{"compound": "CaPdGa2Si", "space_group": "I4mm, No. 107", "method": "PET-OMat-S (machine-learned potential)", "remark": "without LO-TO splitting", "highest zone-center phonon frequency [cm⁻¹]": 337}